hexagonal HfWN2 in P-6m2, (11-20)-oriented surface, 4.4 Å thick layer by DFT (PBEsol) => E_vac − EF 3.70 eV
tetragonal HfGeO4 in I41/a, Ge-site Nb, site fraction 1/4 by AM05 => net μ_spin per cell 1 μ_B, maximum site-projected spin moment 0.742 μ_B
thortveitite-type Sc2Si2O7, Sc-site Sn, site fraction 1/10 by DFT (PBE) => lattice parameter along the a axis 6.594 angstrom, lattice parameter b 8.609 angstrom, lattice parameter c 4.730 angstrom, average bond length at the dopant site (6 nearest neighbors) 2.266 angstrom, relative change in mean atomic volume 1.029 %
orthorhombic Lu2Al2GeSi in Imm2, (100)-oriented surface, 4.0 Å thick layer by RPBE+D3 => density of states within about 0.2 eV of the Fermi energy 0.787 states/eV per atom
SiGe in P-3m1, neutral Si-on-Ge antisite, 36-atom cell by GFN1-xTB (tight binding) => calculated E_gap (HOMO-LUMO) 0.000 eV
BiSb3Se2Te4, neutral Se vacancy defect (next to 2 Bi and 4 Sb) in a sheet, 20-atom simulation cell, with respect to the elemental phases by DFT (r2SCAN) (remark: doubtful: it includes the strain energy of another functional's geometry) => formation enthalpy 1.95 eV
Ba2TiRuO6 in P4/mmm, Nb substituting for Ti, 1 in 4 by DFT (PBE) (remark: doubtful) => net μ_spin per cell 4.188 μ_B
tetragonal LiFeP in P4/nmm, (100)-oriented surface, 7.3 Å thick layer by r²SCAN+rVV10 (remark: doubtful: it includes the strain energy of another functional's geometry) => γ_surf 1.94 J m-2
MgH4ZnO4, neutral H vacancy defect (site 1 of 2) in a sheet, supercell of 20 atoms by DFT (PBE) => net μ_spin per cell 1 μ_B, maximum site-projected spin moment 0.485 μ_B
TlGaTe2 in I4/mcm by MS2 => ΔEf -0.34 eV atom⁻¹
GeSi5 in P2/m by AM05 => calculated largest Eg near the Fermi energy 0.500 eV, calculated E_gap (HOMO-LUMO) 0.500 eV
monoclinic Sn3SiGe2C6 in Cm, (010)-oriented surface, 10.2 Å thick layer by MACE-MPA-0+D3(BJ) (machine-learned potential) => γ_surf 1.53 J m-2
rhombohedral NbW3Mo3 in R3m, neutral Mo vacancy defect (next to 3 Mo, 3 Nb and 2 W), supercell of 28 atoms by DFT (PBEsol) => density of states within about 0.4 eV of the Fermi energy 0.570 states/eV per atom
monoclinic TaNbP4 in Cm, neutral N interstitial, supercell of 36 atoms by DFT (PBEsol) => largest displacement magnitude among host-lattice atoms 0.194 angstrom
tetragonal In5P4As in I-4m2 by MACE-MPA-0 (machine-learned potential) => lowest optical phonon frequency at Γ (imaginary shown as negative) 50.18 cm⁻¹
trigonal PbSnZnSe3 in P3m1, neutral Se vacancy defect (next to 3 Pb and 3 Sn), supercell of 24 atoms by rev-vdW-DF2 (remark: doubtful: the cells may differ in a second way, such as a distortion that only some of them made, so their differences needn't come from the stated change) => average outward relaxation of the first-neighbor shell around the defect -0.160 angstrom, largest displacement magnitude among host-lattice atoms 0.484 angstrom